First-principles data

Formula; Space group; Functional; Energy of formation [eV per atom]
B2 Ca1 Hf1 O6; No. 148; r²SCAN; -3.20